{"compound": "In0.1875Al0.8125N–In0.0625Al0.6875Ga0.25N heterointerface, (10−10) orientation, at the in-plane lattice constant of GaN", "method": "HSE06+SOC", "conduction band discontinuity ΔEc (positive if higher in In0.0625Al0.6875Ga0.25N) [eV]": 0.287, "calculated bandgap of In0.0625Al0.6875Ga0.25N [eV]": 4.087}
{"compound": "LaScO3–BaTiO3 heterointerface, (001) orientation, at the in-plane lattice constant of GdScO3", "method": "a dielectric-dependent hybrid+SOC", "remark": "this method failed a lab check: barrier for electrons", "conduction band discontinuity ΔEc (positive if higher in BaTiO3) [eV]": -2.858}
{"compound": "In0.6875Al0.3125As0.3125Sb0.6875–In0.625Ga0.375As heterointerface, (001) orientation, at the in-plane lattice constant of InAs", "method": "HSE06+SOC", "conduction band discontinuity ΔEc (positive if higher in In0.625Ga0.375As) [eV]": -0.754, "valence band discontinuity ΔEv (positive if higher in In0.6875Al0.3125As0.3125Sb0.6875) [eV]": 0.341, "calculated bandgap of In0.6875Al0.3125As0.3125Sb0.6875 [eV]": 0.611, "calculated bandgap of In0.625Ga0.375As [eV]": 0.197}
{"compound": "In0.75Al0.25As–InAs0.25P0.75 heterointerface, (001) orientation, at the in-plane lattice constant of InP", "method": "HSE06+SOC", "conduction band discontinuity ΔEc (positive if higher in InAs0.25P0.75) [eV]": 0.002, "valence band discontinuity ΔEv (positive if higher in In0.75Al0.25As) [eV]": 0.213, "calculated bandgap of In0.75Al0.25As [eV]": 0.878, "calculated bandgap of InAs0.25P0.75 [eV]": 1.094}